ωB97M-V/SMD//B3LYP-D4 with no outer waters gives the aqueous conversion of [VOF2(OH)(H2O)2] (distorted octahedral, singlet) to [VOF2(OH)] (tetrahedral, singlet) (reaction balanced with liquid water) (remark: not checked against measurements) a standard Gibbs free energy change at 25 °C of -2.9 kJ/mol.
PBEsol on HSE06 geometries predicts that interstitial N in β-Si3N4 (space group P63/m) (charge +2, spin 1/2, about Cs symmetry, nucleus: Si with 4 N at 1.67 to 1.74 Å, 1.74 Å from the atom with the most spin) has a ∫(ρ↑ − ρ↓) dV over the atom's Voronoi cell of 0.002 electrons.
ωB97M-V//ωB97X-D3(BJ) gives the ionizing electron–GeCl$_{4}$(NH$_{3}$) collision producing GeCl$_{4}$ + NH$_{3}$⁺ + 2e in the gas phase (remark: not checked against measurements) a thermodynamic threshold (T = 0 K) of 10.25 eV.
a mean-field microkinetic model on optB88-vdW//rev-vdW-DF2 (worse than guessing on published processes) predicts that thermal Ru ALD on the Ru(0001) surface with Ru(EtCp)(DMPD) precursor followed by H$_{2}$O co-reactant (doses: 10 Pa for 2 s then 100 Pa for 10 s, with 5 s purges, dmpd: 2,4-dimethylpentadienyl) (remark: this model missed its lab check; the model has no sink for the precursor's carbon, so any that stays limits growth; near this end, the cycles swing, perhaps falsely, and their mean is taken) has a T$_{min}$ of the ALD window (scan range 50–400 °C) of 325 °C.
r2SCAN+rVV10 gives the etch step *HfF + HF(g) → *HfF-F + H (on 1 O) (HF splitting its H-F bond; once the site has reacted with 1 HF) on clean (001)-oriented slab of monoclinic HfO$_{2}$ (A = 1.06 nm² per surface cell) (remark: the surface is metastable, as it has a lower form) a new hafnium–fluorine bond length in the product of 2.13 Å.
PBEsol on HSE06 geometries gives a vacancy of In next to a vacancy of P in zinc-blende InP (space group F-43m) (charge +1, spin 1/2, about Cs symmetry, nucleus: P with 4 In at 2.56 Å, 4.09 Å from the atom with the most spin, mean of 2 alike) a ∫(ρ↑ − ρ↓) dV over the atom's Voronoi cell of 0.048 electrons.
DFT (r2SCAN) gives a Ga atom (bonded to 4 O at 1.84 to 1.90 Å) in amorphous oxide with a metal composition of In:Ga:Zn = 5:1:3 (quenched sample no. 4, free of defects) (remark: such values missed their lab check; a learned potential made the glass) a NQCC C_Q for Ga-71 of -8.3 MHz and a η (EFG) of 0.43.
PBE0-D3(BJ) gives the gas-phase reaction TiCp2Me2 → TiCp2Me + Me a Ti-C bond distance to the departing ligand in the reactant complex of 2.148 Å, a total bond order to the leaving ligand (Wiberg-Mayer analysis) of 0.80, a relaxed force constant of the bond that breaks of 155 N/m, a net Bader charge on the leaving group in the reactant of -0.47 e and an electronic dissociation energy to unrelaxed fragments of 248 kJ/mol.
PBEsol ΔSCF on HSE06 geometries predicts that an O atom (bonded to 1 Si at 1.57 Å and 1 Hf at 1.94 Å with an angle of 162°; 2.8 Å from the defect's centre; 0.7 Å into the amorphous SiO2 from the interface) at an O vacancy (charge 0; 1.8 Å into the monoclinic HfO2 from the interface) in a stack of monoclinic-phase (001) HfO$_{2}$ on top of a-SiO$_{2}$ (remark: atoms' shifts narrowly missed their lab check; one small model of the interface; includes this model's interface dipole) has an O 1s core-level shift relative to the mean binding energy inside the defect-free monoclinic HfO$_{2}$ of -0.11 eV, an initial-state contribution to the O 1s core-level shift relative to the average line inside defect-free monoclinic HfO$_{2}$ of -0.82 eV and a final-state (screening) contribution to the O 1s binding-energy shift with respect to the mean peak position inside the monoclinic HfO$_{2}$ without the defect of 0.71 eV.
HSE06 on r2SCAN geometries predicts that a Ga atom (bonded to 4 O; 3.85 Å from the defect) at an O vacancy holding one H (charge +1; as H on metal; the missing O was bonded to 2 Ga and 2 Zn; nearest metals Ga at 1.8 Å, Ga at 1.9 Å, Zn at 2.6 Å, Zn at 3.3 Å and Zn at 3.6 Å) in a-InGaZnO$_{4}$ at a low density of 5.24 g/cm³ (remark: such values missed their lab check; a learned potential made the glass) has a NQCC C_Q for Ga-71 of 17.0 MHz.
rev-vdW-DF2 predicts that the dissociation of adsorbed SiF$_{2}$ into adsorbed SiF and F on the Si-terminated (111) surface of C54-phase TiSi$_{2}$ with 17.6 preadsorbed Si atoms per nm² (lateral cell area: 1.36 nm²) (remark: this method missed its lab check on clean surfaces' barriers; the layer has a lower arrangement that the search missed; the barrier may be far too high, as the path may not begin at the reactant's lowest pose; the surface itself rearranges; the layer rearranges into a lower form than its reference; the search may have missed a lower arrangement of the layer) has an apparent activation barrier, referenced to the gas-phase reactant of -1.03 eV and a transition-state energy relative to that on the clean surface, both referenced to the gas phase of -0.25 eV.
ωB97M-V/SMD//B3LYP-D4 predicts that Si-O bond breaking by HF(aq) in a cluster model of HSQ (SiH$_{3}$-OSiH$_{3}$) (microsolvated by 3 extra waters, 1 mol/L etchant, associative route) (remark: this method missed its lab check) has a ΔG‡(25 °C, largest rise from reactants or any earlier minimum) of 52.5 kJ/mol, a log10 of the Eyring rate constant per bond (s⁻¹) at 25 °C and 1 M etchant of 3.6 and a log_10 of the per-bond second-order Eyring rate constant (M⁻¹ s⁻¹) at 25 °C in the dilute limit of 3.6.
RPBE//rev-vdW-DF2 gives the reaction Ni(Me-amd)2* → Ni(Me-amd)* + Me-amd* on Al/Ni-terminated NiAl(110) precovered with 4.9 CN per nm² (1.64 nm² cell, Me-amd: N,N'-dimethylacetamidinate) (remark: the saddle has no imaginary mode on a rigid slab; the barrier may be too low, as DFT didn't follow the whole path; it binds differently on the clean surface; the clean surface's cell may differ in width) a transition-state energy relative to that on the clean surface, both referenced to the gas phase of 0.47 eV.
ωB97M-V//ωB97X-D3(BJ) gives gaseous CF3OCF=CF2 (name: perfluoro(methyl vinyl ether)) (remark: not checked against measurements; spin-contaminated) an E(neutral) − E(anion) at the anion's equilibrium geometry of 2.33 eV.
hybrid DFT (HSE06) predicts that the point defect $\mathrm{Sb_{Si}}$ in sinoite (Si$_{2}$ON$_{2}$) (remark: a charge may not be stable; the carriers may be the host's own; a further charge may be stable; this method missed its lab check) has a minimum stable charge q$_{min}$ of -5 e.
HSE06 ΔSCF on r2SCAN+rVV10 geometries gives a C atom (in C6H16HfN2; bonded to 3 H and N; C-N 1.47 Å) of reacted Hf(NEtMe)4 (split into C6H16HfN2 (on O and Si) and 2 × C3H8N (on Si)) on SiO$_{2}$ (amorphous, dried, strained and exposed Si, free OH: 1.4/nm²) (adsorbate coverage of 0.69 per nm²) (remark: not checked against measurements; one small patch, and a learned potential made the glass; the surface is metastable, as it has a lower form; other products may be lower) a C 1s BE shift with respect to C attached to 3 H and one N in gas-phase tetrakis(ethylmethylamino)hafnium of -0.09 eV.
hybrid DFT (HSE06) predicts that the $\mathrm{Al_{Si}}$–$\mathrm{C_{i}}$ pair in diamond cubic Si (charge 0, spin 1/2, about C2v symmetry, nucleus: Si with 4 Si at 2.35 to 2.36 Å, 8.95 Å from the atom with the most spin, mean of 4 alike) has a ∫(ρ↑ − ρ↓) dV over the atom's Voronoi cell of 0.003 electrons.
DLPNO-CCSD(T)/CBS//B3LYP-D4 plus ωB97M-V/SMD solvation with no outer waters predicts that the ligand exchange reaction [Hg(H$_{2}$O)$_{6}$]²⁺ + C$_{3}$H$_{4}$N$_{2}$ → [Hg(C$_{3}$H$_{4}$N$_{2}$)(H$_{2}$O)$_{5}$]²⁺ + H$_{2}$O in water (ligand, in any protonation state: pyrazole) (remark: the same calculation in ωB97M-V/SMD missed its lab check; the method's mean absolute error on like measurements is 9.5 log units) has a common logarithm of the equilibrium binding constant at 25 °C of 6.2.
DFT (r2SCAN) gives an O atom (bonded to 2 Ga and 1 Zn at 1.88 to 2.07 Å) in amorphous In-Ga-Zn oxide (In:Ga:Zn = 3:1:2) (defect-free, quenched sample 4) (remark: such values missed their lab check; a learned potential made the glass) a ¹⁷O quadrupole coupling constant (C_Q) of 4.10 MHz and a η (EFG) of 0.63.
a collision-limit estimate on CCSD(T)//PBE0-D3(BJ) predicts that the gas-phase reaction Ge(NMe2)2(OiPr)2 → Ge(NMe2)2(OiPr) + OiPr (remark: not checked against measurements) has an upper bound on log10(k∞/s⁻¹) at 200 °C of -23.7, an upper bound on log10(k∞/s⁻¹) at 300 °C of -15.8 and an upper bound on log10(k∞/s⁻¹) at 400 °C of -10.3.
ωB97M-V//ωB97X-D3(BJ) predicts that gaseous V(O)H3 (name: trihydridooxovanadium) (remark: not checked against measurements; unsure, as CCSD(T) disagrees; spin-contaminated; lacks the spin-orbit correction) has an adiabatic ionisation potential (AIP) for forming the rearranged cation of 7.06 eV.
ωB97M-V/SMD//B3LYP-D4 with 12 explicit outer waters predicts that the [TaO(NH$_{3}$)(OH)$_{3}$(H$_{2}$O)] species in an aqueous medium (singlet state, octahedral geometry) has a total charge on the outer waters from IAO population analysis of 0.00 e.
PBEsol + Boltzmann transport with a constant relaxation time gives La$_{4}$Al$_{5}$Br$_{2}$ (space group Cmmm) (crystal structure from r2SCAN, cell edges c, a, b in order of increasing length) (remark: the same calculation in r2SCAN missed its lab check on Hall coefficients for a constant mean free path; so anisotropic that a polycrystal's value can lie far from the mean) an ordinary Hall coefficient R$_{0}$ at 295 K in a weak field parallel to a (negative for electron-like carriers) of -12.1 ×10⁻¹⁰ m³/C, an ordinary Hall coefficient R$_{0}$ at 295 K in a weak field parallel to b (negative for electron-like carriers) of -9.49 ×10⁻¹⁰ m³/C, a normal Hall coefficient at 295 K in a weak magnetic field parallel to c (negative for n-type conduction) of -3.44 ×10⁻¹⁰ m³/C and an orientationally averaged weak-field ordinary Hall coefficient at 295 K of -8.34 ×10⁻¹⁰ m³/C.
DFT-PBEsol gives a Mo(110)/a-Al$_{2}$O$_{3}$/Mo(110) stack with 6.2 × 10¹⁴ cm⁻² of additional O (at interface 1) (remark: one small model of the interface; the same calculation in HSE06 failed its lab check) a SBH for electrons at the metal/oxide contact of 1.01 eV.